First-principles data

r²SCAN gives La3Au2Al4 (No. 12) a mean net atomic charge of La from Bader analysis of 1.36 e, a mean net atomic charge of Au from Bader analysis of -2.76 e and a mean net atomic charge of Al from Bader analysis of 0.36 e.
r²SCAN+rVV10 gives C2H13NO12Se2U (P-1) a mean net atomic charge of N from Bader analysis of -1.14 e, a mean net atomic charge of H from Bader analysis of 0.39 e, a mean net atomic charge of U from Bader analysis of 3.11 e, a mean net atomic charge of C from Bader analysis of 0.15 e, a mean net atomic charge of O from Bader analysis of -1.11 e and a mean net atomic charge of Se from Bader analysis of 2.99 e.
r²SCAN+U predicts that RbMn2PuI8 (No. 147) has a mean net atomic charge of Rb from Bader analysis of 0.90 e, a mean net atomic charge of Mn from Bader analysis of 1.17 e, a mean net atomic charge of Pu from Bader analysis of 1.80 e and a mean net atomic charge of I from Bader analysis of -0.63 e.
r²SCAN+rVV10 predicts that SrInAs (Pnma) has a mean net atomic charge of Sr from Bader analysis of 1.43 e, a mean net atomic charge of In from Bader analysis of 0.05 e and a mean net atomic charge of As from Bader analysis of -1.49 e.